Calculated properties

We ran PET-OMat-S+D3(BJ) (machine-learned potential) on Sc₃In₂N₅ [R-3m] and found that its volume per atom is 11.8 Å3/atom.